Computed values

According to DFT-PBEsol, Pb2AlNbO6 (Fm-3m) has a conduction-band effective mass of 0.56 m0.
At the hybrid DFT (HSE06) level, Lu2Fe17 (R-3m) shows a computed electronic band gap of 0.00 eV.